Calculated properties

When the N(C)-C(Si) associate in 4H-CSi (space group P6_3mc, #186) (4H polytype, charge 0, spin 1/2, on the hexagonal site of C and the quasi-cubic site of Si, about Cs symmetry, nucleus: C with 4 Si at 1.88 to 1.90 Å, 4.41 Å from the atom with the most spin) is calculated with DD-PBE0 on HSE06 geometries, the isotropic ¹³C hyperfine coupling constant is 18.0 MHz, the anisotropic ¹³C HFC A_aniso (A∥ = A_iso + 2A_aniso) is 1.79 MHz and the net spin within the atom's Voronoi cell is 0.018 electrons.
We ran DD-PBE0 on HSE06 geometries on the S(C) defect in C (space group Fd-3m, #227) (charge -1, spin 1/2, about C2v symmetry, nucleus: C with 4 C at 1.52 to 1.55 Å, 2.54 Å from the atom with the most spin, mean of 2 alike) (remark: probably depends on the cell's size) and found that its isotropic ¹³C hyperfine coupling constant is 25.8 MHz, its anisotropic ¹³C HFC A_aniso (A∥ = A_iso + 2A_aniso) is 0.62 MHz and its net spin within the atom's Voronoi cell is 0.010 electrons.